Simulation summary

compound	space group	case	functional	volume [Å³ per atom]
Mg2Sc2Cu	I4/mmm	-1% uniaxial strain along [100]	r2SCAN+rVV10	20.4
MgZn3Te4	P-43m	+1.5% biaxial strain in the (110) plane	GGA-PBEsol	29.8
MgMnPt2	Pmmm	+0.75% uniaxial strain along [110]	r²SCAN	15.2
Cd3MgS2Te2	P3m1	at 6 GPa	HSE	26.7